Calculated properties

* amorphous Si3N4 with 4.3 F and 4.3 NH per nm², etch step (*N)2(*NH)SiF + CHF3(g) → (*N)2SiF2 + *NH(CHF2) (CHF3 breaking the Si-N back bond (to *NH)), at the Si that starts bonded to F at 1.59, N at 1.69, N at 1.80 and N at 1.84 Å, whose 1.69 Å bond breaks, 1.16 nm² cell: HSE06-D3(BJ)//r²SCAN+rVV10 (remark: r2SCAN+rVV10 missed its lab check on barriers; a state is metallic, and so sensitive to the k-mesh; a structure isn't fully relaxed; its edge-sharing tetrahedra may be unusually reactive; its electronic state is in doubt; one patch of a glass that a learned potential made; one site of one small amorphous model; other bonds change too; the surface is metastable, as it has a lower form) E(TS) − E(adsorbed reactants) 2.61 eV, TS energy relative to isolated reactants 2.30 eV, reverse activation energy 4.74 eV, overall activation energy (maximum energy increase from any state to any subsequent state) 2.61 eV
* α-cristobalite SiO2(101) with 4.9 single silanols per nm², reaction O-H* + Si(OMe)4 → O-Si(OMe)3* + MeOH (first ligand exchange), 1.63 nm² cell: HSE06-D3(BJ)//r²SCAN+rVV10 (remark: r2SCAN+rVV10 missed its lab check on barriers; a higher saddle may lie on the way) E(TS) − E(adsorbed reactants) 1.22 eV, TS energy relative to isolated reactants 0.08 eV, ΔE‡_rev (adsorbed products → TS) 1.06 eV
* otherwise H-covered Si(001)-2×1 with rebonded SB steps, reaction Cl* + H* → HCl(g) (recombinative desorption) at the two atoms of the upper terrace's last dimer (Si-Cl and Ge-H), 4.73 nm² cell: r²SCAN+rVV10 (remark: this method missed its lab check on barriers; no saddle was found) forward activation energy 2.64 eV
* F-terminated α-Al2O3(0001) (15.3 F/nm²), ligand transfer F* + Al(CH3)3 → CH3* + AlF(CH3)2, which hands CH3 to a top Al atom (originally bonded to 3 O and 3 F; already with 1 CH3 in place of as many F), 1.37 nm² cell: HSE06-D3(BJ)//r²SCAN+rVV10 (remark: r2SCAN+rVV10 missed its lab check on barriers; a surface atom is also pulled from its site; other bonds change too) forward activation barrier starting from the adsorbed reactant 2.18 eV, transition state energy with respect to the separated reactants 1.65 eV, barrier for the reverse step, starting from the adsorbed products 1.34 eV
* H-terminated Ge(100)-(2×1) (one H per dimer atom), etch step (*Ge)2(*GeH)Ge(NH2) + HF(g) → (*Ge)2GeF(NH2) + *GeH2 (HF breaking the Ge-Ge dimer bond), 1.28 nm² cell: HSE06-D3(BJ)//r²SCAN+rVV10 with a ωB97M-V cluster correction (remark: r2SCAN+rVV10 missed its lab check on barriers; a higher saddle may lie on the way) E(TS) − E(adsorbed reactants) 1.60 eV, TS energy relative to isolated reactants 0.92 eV, reverse activation energy 1.58 eV
* (110)-oriented silicon in which every top surface atom carries one H atom, etch step (*Si)(*SiH)2SiH + I(g) → (*Si)(*SiH)2Si• + HI(g) (I• taking H), 1.25 nm² cell: rev-vdW-DF2//r²SCAN+rVV10 (remark: r2SCAN+rVV10 missed its lab check on barriers; a barrierless path may exist; no saddle was found; semilocal DFT tends to lower or remove radicals' barriers) E(TS) − E(adsorbed reactants) 0.63 eV
* F/H-terminated AlN(10-10) (one F per surface Al, one H per surface N), etch step *Al + *NH2 + HF(g) → *Al-F + NH3(g) (HF turning NH2 into NH3; once the site has reacted with 1 HF), 0.93 nm² cell: HSE06-D3(BJ)//r²SCAN+rVV10 (remark: not checked against measurements; a higher saddle may lie on the way; the saddle covers only a later part of the step) E(TS) − E(adsorbed reactants) 0.18 eV, TS energy relative to isolated reactants -0.33 eV, overall reaction barrier, taken as the greatest climb from any state to a later one on the energy profile including desorption 1.13 eV
* 3/4-ML Cl-covered GaN(0001) (ML = one Cl per top Ga), ligand transfer Cl* + H(Me2amd) → Me2amd* + HCl (Me2amd = N,N'-dimethylacetamidinate), which hands Me2amd to a top Ga atom (originally bonded to 3 N and 2 Cl), 1.05 nm² cell: rev-vdW-DF2//r²SCAN+rVV10 (remark: r2SCAN+rVV10 missed its lab check on barriers; a higher saddle may lie on the way; a lower path may exist; the polar slab has an unscreened field; the saddle may be that of another motion) forward activation barrier starting from the adsorbed reactant 1.70 eV, transition state energy with respect to the separated reactants 1.28 eV, E_a,reverse relative to an intermediate 0.77 eV
* hydroxylated hexagonal La2O3(0001) (10.0 OH nm⁻²), reaction O-H* + O-Ta(NtBu)(NEt2)2* → (O)2Ta(NtBu)(NEt2)* + HNEt2 (later ligand exchange; following O-H* + Ta(NtBu)(NEt2)3 → O-Ta(NtBu)(NEt2)2* + HNEt2; the grafted Ta is bonded to one O and one OH of the surface), 1.20 nm² cell: ωB97M-V//r²SCAN+rVV10 (remark: r2SCAN+rVV10 missed its lab check on barriers; may be largely strain; other bonds change too) forward activation energy 0.51 eV, ΔE‡_rev (adsorbed products) 0.33 eV
* unpassivated Re(0001) surface, reaction W(CO)6 → W(CO)5* + CO* (dissociative adsorption), 1.05 nm² cell: rev-vdW-DF2//r²SCAN+rVV10 (remark: r2SCAN+rVV10 missed its lab check on barriers; a barrierless path may exist; a higher saddle may lie on the way; a lower path may exist; the saddle may be that of another motion) surface reaction barrier from the adsorbed reactant, E_act 0.23 eV, E_TS relative to separated reactants -2.76 eV, reverse activation energy 0.16 eV, overall activation energy, largest rise from any state to a later one 2.66 eV
* hydroxylated monoclinic HfO2(001) with 7.6 bridging OH/nm², reaction O-H* + MgCp2 → O-Mg(C5H5)* + CpH (first ligand exchange), 1.06 nm² cell: r²SCAN+rVV10 (remark: this method missed its lab check on barriers; a higher saddle may lie on the way) surface reaction barrier from the adsorbed reactant, E_act 0.32 eV, E_TS relative to separated reactants -0.87 eV, ΔE‡_rev (adsorbed products) 0.70 eV